First-principles data

crystal & space group & case & functional & result \\
\hline
tetragonal Ca2H2ClBr & P4mm & - & LDA & calculated widest DOS gap near the Fermi level E_F 3.735 eV; calculated gap between the highest occupied and lowest unoccupied levels 3.735 eV \\
monoclinic ordered Sn0.5Si0.5O2 & P21 & Ga substituting for Sn (GaSn), 1 in 4 & GGA-PBEsol & calculated widest DOS gap near the Fermi level E_F 2.752 eV; calculated gap between the highest occupied and lowest unoccupied levels 0.000 eV \\
hexagonal ordered In0.5Ga0.5S & P-6m2 & - & HSE & calculated widest DOS gap near the Fermi level E_F 1.910 eV; calculated gap between the highest occupied and lowest unoccupied levels 1.910 eV \\
GeSi5 & P-1 & P substituting for Ge, 1 in 4 & GGA-PBE & calculated widest DOS gap near the Fermi level E_F 0.390 eV; calculated gap between the highest occupied and lowest unoccupied levels 0.000 eV \\
orthorhombic AlGa3Mg2O8 & Imm2 & neutral Ga vacancy defect (VGa) (4-fold site), 28-atom cell & LDA & calculated widest DOS gap near the Fermi level E_F 3.019 eV; calculated gap between the highest occupied and lowest unoccupied levels 0.000 eV \\
monoclinic ordered Ge0.375Si0.625 & Pm & - & GFN1-xTB (tight binding) & calculated widest DOS gap near the Fermi level E_F 0.328 eV; calculated gap between the highest occupied and lowest unoccupied levels 0.328 eV \\
cubic CaHF & F-43m & - & LDA & calculated widest DOS gap near the Fermi level E_F 4.370 eV; calculated gap between the highest occupied and lowest unoccupied levels 4.370 eV \\
orthorhombic AlBa3As3 & Cmce & - & GGA-PBEsol & calculated widest DOS gap near the Fermi level E_F 0.579 eV; calculated gap between the highest occupied and lowest unoccupied levels 0.579 eV \\
monoclinic ThCN & C2/m & - & HSE & calculated widest DOS gap near the Fermi level E_F 2.256 eV; calculated gap between the highest occupied and lowest unoccupied levels 2.256 eV \\
SnGeSi2O8 & Cmmm & Sb substituting for Ge, 1 in 4 & GGA-PBEsol & calculated widest DOS gap near the Fermi level E_F 1.818 eV; calculated gap between the highest occupied and lowest unoccupied levels 0.000 eV \\
tetragonal InBP2 & P-4m2 & - & mBJ & calculated widest DOS gap near the Fermi level E_F 0.845 eV; calculated gap between the highest occupied and lowest unoccupied levels 0.845 eV \\
tetragonal Zr3GeO8 & I-42m & neutral Zr vacancy defect (VZr) (8-fold site), 24-atom cell & HSE & calculated widest DOS gap near the Fermi level E_F 3.858 eV; calculated gap between the highest occupied and lowest unoccupied levels 0.173 eV; total spin moment m_s of the cell 4 μB; maximum spin magnetic moment on a single atom 0.637 μB \\